## FeNi3P2 (space group C2/c)
DFT-HSE06 results
density of states within about 0.4 eV of the Fermi level: 0.227 states/eV per atom

## NiAs-type NbS, substitutional nitrogen on the sulfur site (N(S)), substituted fraction x = 1/18
DFT-HSE06 results
density of states within about 0.4 eV of the Fermi level: 0.494 states/eV per atom

## WTaSSe3 (space group P-6m2, no. 187), substitutional niobium on the tantalum site (Nb(Ta)), substituted fraction x = 1/6
optPBE-vdW results
density of states within about 0.4 eV of the Fermi level: 0.431 states/eV per atom

## La3Y2Sn3 (space group P63/mcm), Bi substituting for Sn, 1 in 12
DFT-r2SCAN results
density of states within about 0.4 eV of the Fermi level: 0.875 states/eV per atom

## NiZr2AsP (space group P63/mmc, no. 194), neutral nickel-on-zirconium antisite (Ni(Zr)), calculated in a cell of 30 atoms
HSEsol results
density of states within about 0.4 eV of the Fermi level: 0.295 states/eV per atom

## Sc6GeS5 (space group C2/m, no. 12)
r2SCAN+SOC results
density of states within about 0.4 eV of the Fermi level: 0.442 states/eV per atom

## La6SiP2Se3 (space group C2/m, no. 12), neutral phosphorus vacancy (V(P)), calculated in a cell of 36 atoms
DFT-PBEsol results
density of states within about 0.4 eV of the Fermi level: 0.443 states/eV per atom

## Hf2Nb4CN5 (space group P3m1), neutral Nb vacancy (site 4 of 4), 48-atom cell
DFT-r2SCAN results
density of states within about 0.4 eV of the Fermi level: 0.283 states/eV per atom

## Ti3Te (space group Pm-3n, no. 223), neutral tellurium-on-titanium antisite (Te(Ti)), calculated in a cell of 32 atoms
SOGGA results
density of states within about 0.4 eV of the Fermi level: 1.183 states/eV per atom

## AgPt4 (space group R-3m, no. 166), neutral platinum vacancy (V(Pt)) (next to 3 Ag and 9 Pt), calculated in a cell of 35 atoms
r2SCAN+SOC results
density of states within about 0.4 eV of the Fermi level: 1.050 states/eV per atom

## V3C (space group Cmcm, no. 63), substitutional sulfur on the carbon site (S(C)), substituted fraction x = 1/6
DFT-r2SCAN results
density of states within about 0.4 eV of the Fermi level: 0.505 states/eV per atom

## Sn8CuY4 (space group Pmm2, no. 25), substitutional hafnium on the yttrium site (Hf(Y)) (site 3 of 4), substituted fraction x = 1/8
DFT-HSE06 results
density of states within about 0.4 eV of the Fermi level: 0.286 states/eV per atom

## ZnCuPt2 (space group R-3m, no. 166), neutral platinum vacancy (V(Pt)), calculated in a cell of 36 atoms
DFT-PBEsol results
remark: doubtful: it relaxed to a cell whose proportions differ from the given one's by over 8%
density of states within about 0.4 eV of the Fermi level: 0.480 states/eV per atom

## MgSc2CSb (space group P4/mmm), neutral C interstitial, 30-atom cell
DFT-HSE06 results
density of states within about 0.4 eV of the Fermi level: 0.260 states/eV per atom

## α-MoB2 (space group P6/mmm, no. 191)
LDA (VWN) results
density of states within about 0.4 eV of the Fermi level: 0.489 states/eV per atom

## Cu3Ni2Mg (space group C2/m, no. 12), substitutional platinum on the copper site (Pt(Cu)), substituted fraction x = 1/18
DFT-PBEsol results
density of states within about 0.4 eV of the Fermi level: 0.667 states/eV per atom

## Ca2Rh3Pt (space group R-3m)
HSE12s results
density of states within about 0.4 eV of the Fermi level: 0.489 states/eV per atom

## L12 Pt3Cr (space group Pm-3m, no. 221), substitutional palladium on the chromium site (Pd(Cr)), substituted fraction x = 1/8
DFT-PBEsol results
density of states within about 0.4 eV of the Fermi level: 1.129 states/eV per atom
spin polarisation near the Fermi level: 49.76 %
net spin moment of the cell: 16.91 μB
largest spin moment on one atom: 2.696 μB

## Zn2Au4ScMg (space group R-3m, no. 166)
DFT-PBEsol results
density of states within about 0.4 eV of the Fermi level: 0.344 states/eV per atom

## Co23B6 (space group Fm-3m, no. 225), substitutional germanium on the cobalt site (Ge(Co)) (next to 3 B), substituted fraction x = 1/23
r2SCAN+rVV10 results
density of states within about 0.4 eV of the Fermi level: 0.844 states/eV per atom
spin polarisation near the Fermi level: -61.69 %
net spin moment of the cell: 33.51 μB
largest spin moment on one atom: 2.290 μB

## MoTi7C4 (space group R3m, no. 160), neutral titanium vacancy (V(Ti)) (site 2 of 3), calculated in a cell of 24 atoms
r2SCAN+SOC results
density of states within about 0.4 eV of the Fermi level: 0.532 states/eV per atom

## ZrNi5As (space group P4/mmm)
DFT-HSE06 results
density of states within about 0.4 eV of the Fermi level: 0.310 states/eV per atom

## Sc3Mg5 (space group Cmmm, no. 65), substitutional tantalum on the scandium site (Ta(Sc)) (14-fold site), substituted fraction x = 1/12
DFT (LDA) results
density of states within about 0.4 eV of the Fermi level: 0.887 states/eV per atom

## Pt2In3 (space group P-3m1), Sc substituting for Pt, 1 in 12
DFT-r2SCAN results
density of states within about 0.4 eV of the Fermi level: 0.281 states/eV per atom

## Al2TaHf3C2 (space group P3m1, no. 156)
DFT-r2SCAN results
density of states within about 0.4 eV of the Fermi level: 0.308 states/eV per atom

## CuMo2Ti3 (space group P4/mmm, no. 123)
MS0 results
density of states within about 0.4 eV of the Fermi level: 1.085 states/eV per atom

## Ti3Fe (space group Cmcm), neutral Ti vacancy (14-fold site), 24-atom cell
DFT-HSE06 results
density of states within about 0.4 eV of the Fermi level: 0.780 states/eV per atom

## Sn7NbIr4 (space group Fd-3m, no. 227), distant dopant pair
optB88-vdW results
remark: doubtful
density of states within about 0.4 eV of the Fermi level: 0.456 states/eV per atom

## CuY2As2 (space group P63/mmc, no. 194)
DFT-r2SCAN results
density of states within about 0.4 eV of the Fermi level: 0.302 states/eV per atom

## GaIn5Te4Se2 (space group P3m1, no. 156), neutral selenium vacancy (V(Se)) (next to 6 In), calculated in a cell of 36 atoms
r2SCAN+SOC results
density of states within about 0.4 eV of the Fermi level: 0.316 states/eV per atom

## InAlSc4Si4 (space group P4/m, no. 83)
DFT-HSE06 results
density of states within about 0.4 eV of the Fermi level: 0.278 states/eV per atom

## Sn2TaS3Se3 (space group P3m1, no. 156), substitutional tellurium on the selenium site (Te(Se)) (site 1 of 3), substituted fraction x = 1/12
DFT (LDA) results
density of states within about 0.4 eV of the Fermi level: 0.285 states/eV per atom